First-principles data

| crystal | space group | system | method | remark | result |
|---|---|---|---|---|---|
| alpha-quartz silicon(IV) oxide | P3221, No. 154 | F_O-F_i complex, charge -1, spin 1/2, about C1 symmetry, nucleus: O with 2 Si at 1.60 to 1.65 Å, 1.65 Å from the atom with the most spin | PBEsol on HSE06 geometries | this charge is never the stable one | a_iso(¹⁷O) -58.7 MHz; ¹⁷O dipolar hyperfine coupling T (A∥ = a_iso + 2T) -15.4 MHz; ¹⁷O CQ -4.30 MHz; Voronoi spin population of the atom 0.098 electrons |
| monoclinic HfO2 | P21/c | vacancy of Hf, charge +1, spin 1/2, about C1 symmetry, nucleus: O with 3 Hf at 2.08 to 2.19 Å and 1 O at 2.19 Å, 2.19 Å from the atom with the most spin | r²SCAN on HSE06 geometries | a lower, rearranged state exists; the state is in doubt; in a test radical the isotropic part was over 25% off the all-electron value | a_iso(¹⁷O) -66.9 MHz; ¹⁷O dipolar hyperfine coupling T (A∥ = a_iso + 2T) -48.5 MHz |
| m-zirconium oxide | - | Ti_Zr, charge +1, spin 1/2, about C1 symmetry, nucleus: O with 3 Zr at 2.04 to 2.17 Å, 2.77 Å from the atom with the most spin | DD-PBE0 on HSE06 geometries | a lower, rearranged state exists | a_iso(¹⁷O) -5.37 MHz; ¹⁷O dipolar hyperfine coupling T (A∥ = a_iso + 2T) -6.40 MHz; ¹⁷O CQ 0.82 MHz; Voronoi spin population of the atom 0.036 electrons |
| corundum (aluminium oxide) | - | Ge_Al-V_O complex, charge -2, spin 1/2, about C1 symmetry, nucleus: O with 3 Al at 1.76 to 1.83 Å, 2.64 Å from the atom with the most spin | DD-PBE0 on HSE06 geometries | - | a_iso(¹⁷O) -56.9 MHz; ¹⁷O dipolar hyperfine coupling T (A∥ = a_iso + 2T) -7.94 MHz; ¹⁷O CQ 2.88 MHz; Voronoi spin population of the atom 0.063 electrons |
| zincite (zinc monoxide) | - | Ag_Zn, charge 0, spin 1/2, about C3v symmetry, nucleus: O with 4 Zn at 1.98 to 2.00 Å, 3.17 Å from the atom with the most spin | r²SCAN on HSE06 geometries | in a test radical the isotropic part was over 25% off the all-electron value | a_iso(¹⁷O) -4.82 MHz; ¹⁷O dipolar hyperfine coupling T (A∥ = a_iso + 2T) -0.54 MHz |
| InGaZnO4 | P2/m | N on O's site next to N on O's site, Ga and Zn ordered in rows, charge +3, spin 1/2, on the O site with 2 Ga and 2 Zn at a mean 1.99 Å and the O site with 1 Ga and 3 In at a mean 2.15 Å, about Cs symmetry, nucleus: O with 2 Ga at 1.83 to 1.89 Å and 2 Zn at 2.12 to 2.13 Å, 4.02 Å from the atom with the most spin | r²SCAN on HSE06 geometries | in a test radical the isotropic part was over 25% off the all-electron value | a_iso(¹⁷O) -5.64 MHz; ¹⁷O dipolar hyperfine coupling T (A∥ = a_iso + 2T) -3.14 MHz |
| rutile titanium(IV) oxide | - | V_O-V_Ti complex, charge -1, spin 1/2, about C1 symmetry, nucleus: O with 3 Ti at 1.89 to 2.07 Å, 2.84 Å from the atom with the most spin | PBEsol on HSE06 geometries | this charge is never the stable one | a_iso(¹⁷O) -2.49 MHz; ¹⁷O dipolar hyperfine coupling T (A∥ = a_iso + 2T) -4.97 MHz; ¹⁷O CQ 1.27 MHz; Voronoi spin population of the atom 0.030 electrons |
| MgO (magnesium monoxide) | Fm-3m, No. 225 | V_Mg-H_i complex, charge 0, spin 1/2, about C4v symmetry, nucleus: O with 5 Mg at 2.14 to 2.23 Å, with the most spin | DD-PBE0 on HSE06 geometries | HSE06, which gave the structure, may spread the hole too far | a_iso(¹⁷O) -52.2 MHz; ¹⁷O dipolar hyperfine coupling T (A∥ = a_iso + 2T) -124 MHz; ¹⁷O CQ -15.9 MHz; Voronoi spin population of the atom 0.843 electrons |
| beta-gallia | - | V_O, charge +1, spin 1/2, on the O site with 3 Ga at a mean 1.91 Å, about Cs symmetry, nucleus: O with 3 Ga at 1.84 to 1.95 Å, 1.84 Å from the atom with the most spin, mean of 2 alike | DD-PBE0 on HSE06 geometries | this charge is never the stable one | a_iso(¹⁷O) -46.6 MHz; ¹⁷O dipolar hyperfine coupling T (A∥ = a_iso + 2T) -9.91 MHz; ¹⁷O CQ 6.70 MHz; Voronoi spin population of the atom 0.060 electrons |
| HfZrO4 | Pc | Al on Hf's site, polar orthorhombic phase, Hf and Zr in alternate (001) planes, charge 0, spin 1/2, about C1 symmetry, nucleus: O with 1 Al at 1.97 Å, 1 Zr at 2.40 Å and 1 Hf at 2.44 Å, with the most spin | DD-PBE0 on HSE06 geometries | a lower, rearranged state exists | a_iso(¹⁷O) -45.5 MHz; ¹⁷O dipolar hyperfine coupling T (A∥ = a_iso + 2T) -120 MHz; ¹⁷O CQ -12.9 MHz; Voronoi spin population of the atom 0.799 electrons |